First-principles data

Crystal & System & Method & Remark & Transition-state energy referenced to the reactants at infinite separation [eV] & ΔE‡ (from the adsorbed state) [eV] & Change in transition-state energy due to the inhibitor (inhibited − uninhibited, most favorable site on each) [eV] \\
\hline
SiOCH model surface of methylated a-SiO2 (2.8 Si-CH3/nm², 1.4 OH/nm²) & reaction O-H* + RuCpEt(CO)2 → O-Ru(C5H5)(CO)2* + C2H6 (RuCpEt(CO)2 = dicarbonyl(cyclopentadienyl)(ethyl)ruthenium) at a full inhibitor layer of (dimethylamino)trimethylsilane (bound by SiMe3(NMe2) + H* → SiC3H9* + C2H7N; 0.7 per nm²), 1.45 nm² cell & r2SCAN+rVV10 & not checked against measurements; a higher saddle may lie on the way; an unconfirmed saddle; one patch of a glass that a learned potential made; the slab may have a lower form & 2.20 & 2.82 & 1.36 \\